DFT (r2SCAN) gives magnesium silicide (space group Fm-3m) a median energy of the optical transitions of 3.207 eV. DFT (r2SCAN) predicts that barium aluminate (space group P21/m) has a median energy of the optical transitions of 12.00 eV.